Simulation summary

According to r2SCAN+rVV10//rev-vdW-DF2, the surface reaction RuCl(CO)3_ads → RuCl(CO)2_ads + CO_ads over Ru(0001) (remark: the same calculation in rev-vdW-DF2 missed its lab check; an earlier saddle may be higher) has an energy barrier for the surface reaction from the adsorbed initial state of 0.64 eV.